[LAK on r2SCAN geometries] amorphous InGaZnO4 of low density (5.53 g/cm³), O atom (bonded to 1 In, 1 Ga and 1 Zn; 2.95 Å from the defect) at interstitial H (charge -1; as H on metal; nearest metals Ga at 1.6 Å, In at 2.5 Å, In at 2.5 Å, Zn at 2.6 Å and Ga at 2.6 Å) (remark: such values missed their lab check; a learned potential made the glass; usually not the lowest form at this charge): quadrupole coupling C_Q of ¹⁷O = 5.55 MHz